Calculated properties

compound, space group, system, theory, remark, smallest-magnitude principal value of the ⁷³Ge hyperfine tensor [MHz], ⁷³Ge hyperfine principal value A2 (ordered by magnitude) [MHz], largest-magnitude principal value of the ⁷³Ge hyperfine tensor [MHz]
diamond-cubic Ge, Fd-3m, "Bi on Ge's site next to S on Ge's site, at the measured lattice, charge 0, spin 1/2, about Cs symmetry, nucleus: Ge with 4 Ge at 2.45 Å, 6.15 Å from the atom with the most spin, mean of 2 alike", HSE06 hybrid DFT, this charge is never the stable one; sensitive to the k-mesh; the isotropic part lacks core polarization, -14.2, -14.5, -18.1